First-principles data

wurtzite AlN (P6₃mc), complex formed by a Mg atom occupying an Al lattice site and a Hf atom occupying an Al lattice site (Mg_{Al}–Hf_{Al}), lowest-energy structure taken separately for each charge by HSE (remark: not checked against measurements) -> change in formation energy at a hydrostatic volume change of -1.5% (charge 0) 244 meV, change in formation energy at a hydrostatic volume change of +1.5% (charge 0) -238 meV, change in formation energy at -2% biaxial strain in the (001) plane (charge 0) 649 meV, change in formation energy at +2% biaxial strain in the (001) plane (charge 0) -680 meV, change in formation energy at -1% strain under uniaxial stress along [100] in the most favourable orientation (charge 0) 111 meV, change in formation energy at +1% strain under uniaxial stress along [100] in the most favourable orientation (charge 0) -130 meV
amorphous phase of In-Ga-Zn-O with 3:2:1 cation stoichiometry, In atom (with a share of the trapped electrons; neighbours O at 2.11, 2.11, 2.21, 2.45 and 2.50 Å; nearest metal Ga at 3.05 Å; 3.49 Å from the defect) at interstitial H (charge -1; as a hydroxyl; nearest metals Ga at 2.5 Å, In at 2.7 Å, In at 2.9 Å, In at 2.9 Å and In at 3.0 Å) by r²SCAN (remark: such values missed their lab check, which had only other elements; a learned potential made the glass; it may ionize in a larger cell; metals trap two of the electrons, and in HSE06 such forms are almost never as stable as charge +1; includes a lasting rearrangement of the glass) -> quadrupole coupling C_Q of ¹¹⁵In -217 MHz, field-gradient asymmetry η 0.46
threefold-coordinated C adatom in a hollow site, bonded to three Si and carrying a dangling bond, near SiO₂ on the polar faces of 4H-SiC (model 3), 0.5 Å into the amorphous SiO2 from interface 1, the Si face, (0001), of 4H-SiC against SiO2, total charge 0, reaction: C• + H2 → C-H + H by LC-ωPBE (remark: one path at one site in one model; the same calculation in HSE06 missed its lab check) -> energy of the transition state relative to the neutral dangling bond alone and H2 in the gas 0.62 eV, reaction energy from separated reactants to separated products -0.26 eV
ZrSi₂(021) slab with one Pt atom substituted at the Zr site 1.1 Å below its Si-terminated surface, c shortest, b longest axis (c < a < b) by RPBE on rescaled rev-vdW-DF2 geometries (remark: the same calculation in rev-vdW-DF2 missed its lab check on pure metals) -> substitution energy (Pt taken from solid Pt, Zr returned to solid Zr) 1.26 eV, segregation energy (from the like site 4.6 Å deep, negative if this site is favored) -1.30 eV